Calculated properties

Calculations on a (1 1 1) slab of molybdenum (7.2 Å thin film) with SCAN yield an E_vac − EF of 4.13 eV. As measured, it has a work function of 4.37 eV (single crystal, (111) face, recommended from several methods).